- TiSSe in No. 186, isolated sheet, 2-layer: PBE+D3(BJ) average nearest-neighbor distance 2.453 Å, z_max − z_min of the atomic positions 8.892 Å, mean interlayer d-spacing 5.893 Å
- Pd (palladium), (111) face, 4.5-Å-thick slab: DFT (PBEsol) average nearest-neighbor distance 2.740 Å, slab thickness d between the centres of the outermost atoms 2.242 Å, min. internuclear distance 2.740 Å
- Ag3Sn, (100) film, about 7 Å thick, with Ni for the outermost Ag: DFT (PBEsol) average nearest-neighbor distance 2.598 Å, z_max − z_min of the atomic positions 4.635 Å, first-neighbor distance from a substitutional site to the film's host atoms 2.492 Å
- Cu2PBr (11-20) in No. 160, 3.6-Å-thick slab: DFT (PBE) average nearest-neighbor distance 2.217 Å, slab thickness d between the centres of the outermost atoms 2.604 Å, min. internuclear distance 2.140 Å
- TiO2 (titanium(IV) oxide), (100)-oriented slab, thickness ≈ 14 Å, Se substituted for the outermost O: DFT (PBE) average nearest-neighbor distance 1.989 Å, z_max − z_min of the atomic positions 15.09 Å, first-neighbor distance from a substitutional site to the film's host atoms 2.515 Å
- CrB-type nickel monoboride (001), 7.5-Å-thick slab: DFT (PBE) average nearest-neighbor distance 1.936 Å, slab thickness d between the centres of the outermost atoms 5.847 Å, min. internuclear distance 1.781 Å
- SnPb4S2Te3 (11-20) in No. 166, 8.8-Å-thick slab: DFT (r2SCAN) average nearest-neighbor distance 2.870 Å, slab thickness d between the centres of the outermost atoms 7.283 Å, min. internuclear distance 2.611 Å
- MoSeTe in No. 160, isolated sheet, 4-layer: PBE+D3(BJ) average nearest-neighbor distance 2.598 Å, z_max − z_min of the atomic positions 23.33 Å, mean interlayer d-spacing 6.612 Å
- Sn2IrCuIn2 (11-20) in No. 166, 6.7-Å-thick slab: DFT-LDA average nearest-neighbor distance 2.663 Å, slab thickness d between the centres of the outermost atoms 4.741 Å, min. internuclear distance 2.615 Å
- LaRbF4 (11-20) in No. 166, 4.2-Å-thick slab: DFT-LDA average nearest-neighbor distance 2.327 Å, slab thickness d between the centres of the outermost atoms 2.424 Å, min. internuclear distance 2.239 Å
- Ti4CN3 (110) in No. 123, 4.2-Å-thick slab: DFT (PBEsol) average nearest-neighbor distance 2.044 Å, slab thickness d between the centres of the outermost atoms 2.281 Å, min. internuclear distance 2.009 Å
- CuAuTi2 (110) in No. 99, 4.5-Å-thick slab: DFT (PBEsol) average nearest-neighbor distance 2.539 Å, slab thickness d between the centres of the outermost atoms 2.362 Å, min. internuclear distance 2.467 Å